Calculated properties

## H–Si(100)(2×1) with one Si–H bond per dimer atom, surface Si atom (bonded to 3 Si, and to V of the adsorbate; 0.1 Å below the adsorbate-free surface's top heavy atom) beside the adsorbed product of the step Si-H* + VOCl3 → Si-VOCl2* + HCl, coverage 0.85 per nm²
r²SCAN+rVV10 results
remark: the product may have lower forms
shortest Si–Si bond: 2.35 Å
longest Si–Si bond length: 2.41 Å
interatomic distance of the Si-V bond (substrate to adsorbate): 2.48 Å